Ce2CoAgIn in Pmc21, +2% biaxial strain in the (100) plane, other dimensions held
functional: PBE
avg. NN distance r$_{NN}$: 2.756 angstrom
minimum distance from Co to its nearest neighbors: 2.632 angstrom
d$_{max}$ from Co to its first coordination shell: 2.885 angstrom